transition-state theory on HSE06-D3(BJ)//r2SCAN+rVV10 gives (cyclopentadienyl)tris(dimethylamido)hafnium adsorbed on a full inhibitor layer of methanesulfonic acid (bound by MeSO3H + OH* → CH3SO3* + H2O; 3.4 per nm²), less one molecule per cell, on a-SiO2 (4.1 OH/nm²) (surface cell area 1.45 nm²) (remark: not checked against measurements; one patch of a glass that a learned potential made; the slab has a lower form; with estimated vibrations) an Arrhenius E_a for molecular desorption at 250 °C of 0.76 eV, a log10(k_des/s⁻¹) for molecular desorption at 150 °C of 10.1, a log10(k_des/s⁻¹) for molecular desorption at 250 °C of 11.8 and a log10(k_des/s⁻¹) for molecular desorption at 350 °C of 13.0. transition-state theory on HSE06-D3(BJ)//r2SCAN+rVV10 gives tetrakis(tert-butoxo)hafnium adsorbed on a full inhibitor layer of butanal (bound by butanal → C4H8O*; 0.9 per nm²) on amorphous Si3N4 surface with 4.3 NH2 nm⁻² and 4.3 NH nm⁻² (surface cell area 1.16 nm²) (remark: not checked against measurements; crowded by its periodic images; one patch of a glass that a learned potential made; the slab has a lower form; with estimated vibrations) an Arrhenius E_a for molecular desorption at 250 °C of 1.41 eV, a log10(k_des/s⁻¹) for molecular desorption at 150 °C of 4.0, a log10(k_des/s⁻¹) for molecular desorption at 250 °C of 7.2 and a log10(k_des/s⁻¹) for molecular desorption at 350 °C of 9.4. transition-state theory on optB88-vdW//r2SCAN+rVV10 predicts that MoOCl4 adsorbed on a full inhibitor layer of acetylacetone (enol) (bound by Hacac → C5H7O2* + ½ H2; 2.7 per nm²), less one molecule per cell, on bare W(110) (1.48 nm² cell) (remark: not checked against measurements; with estimated vibrations) has an Arrhenius E_a for molecular desorption at 400 °C of 5.29 eV, a log10(k_des/s⁻¹) for molecular desorption at 250 °C of -33.1, a log10(k_des/s⁻¹) for molecular desorption at 400 °C of -21.7 and a log10(k_des/s⁻¹) for molecular desorption at 550 °C of -14.5.